DFT results

1. hexagonal YCuO2 (11-20)/hexagonal GaN (0001)A interface: r2SCAN+rVV10 with HSE06 band edges barrier height for holes going from YCuO2 to GaN 0.785 eV, barrier height for electrons going from GaN to YCuO2 1.51 eV
2. cubic BeSe (110)/tetragonal BaTiO3 (100) interface, coincidence cell 2: r2SCAN+rVV10 with HSE06 band edges barrier height for holes going from BeSe to BaTiO3 1.96 eV, barrier height for electrons going from BaTiO3 to BeSe 2.01 eV
3. cubic CsBr (110)/half-Heusler TaRuSb (110) interface, coincidence cell 2: r2SCAN+rVV10 with HSE06 band edges barrier height for holes going from CsBr to TaRuSb -3.61 eV, barrier height for electrons going from TaRuSb to CsBr 0.707 eV
4. I4/mmm Bi2O2Te(103) on R-3m Ca2AsI(0001): r2SCAN+rVV10 with HSE06 band edges barrier height for holes going from Bi2O2Te to Ca2AsI 0.627 eV, barrier height for electrons going from Ca2AsI to Bi2O2Te -1.28 eV
5. P4/nmm LaOBr(001) on Fm-3m CaS(100): r2SCAN+rVV10 with HSE06 band edges barrier height for holes going from LaOBr to CaS -2.02 eV, barrier height for electrons going from CaS to LaOBr -0.391 eV
6. tetragonal PtS (101)/cubic BaSnO3 (110) interface: r2SCAN+rVV10 with HSE06 band edges barrier height for holes going from PtS to BaSnO3 1.87 eV, barrier height for electrons going from BaSnO3 to PtS 0.856 eV
7. tetragonal BaTe2 (101)/tetragonal Cu2HgGeS4 (001) interface: r2SCAN+rVV10 with HSE06 band edges barrier height for holes going from BaTe2 to Cu2HgGeS4 0.567 eV, barrier height for electrons going from Cu2HgGeS4 to BaTe2 0.563 eV
8. monoclinic MnPS3 (001)/hexagonal perovskite Ba5Nb4O15 (0001) interface: r2SCAN+rVV10 with HSE06 band edges barrier height for holes going from MnPS3 to Ba5Nb4O15 -0.424 eV, barrier height for electrons going from Ba5Nb4O15 to MnPS3 -1.54 eV
9. rhombohedral RbNdS2 (10-14)/tetragonal SmSF (001) interface: r2SCAN+rVV10 with HSE06 band edges (remark: 4f levels left out) barrier height for holes going from RbNdS2 to SmSF 0.786 eV, barrier height for electrons going from SmSF to RbNdS2 1.82 eV
10. rock-salt TbN (100)/cubic BaSnO3 (110) interface: r2SCAN+rVV10 with HSE06 band edges (remark: 4f levels left out) barrier height for holes going from TbN to BaSnO3 2.62 eV, barrier height for electrons going from BaSnO3 to TbN 0.766 eV
11. cubic NaBr (100)/tetragonal BiOF (001) interface: r2SCAN+rVV10 with HSE06 band edges barrier height for holes going from NaBr to BiOF 0.843 eV, barrier height for electrons going from BiOF to NaBr 1.98 eV
12. hexagonal CuScO2 (11-20)/cubic Ge (100) interface: r2SCAN+rVV10 with HSE06 band edges barrier height for holes going from CuScO2 to Ge -1.87 eV, barrier height for electrons going from Ge to CuScO2 1.11 eV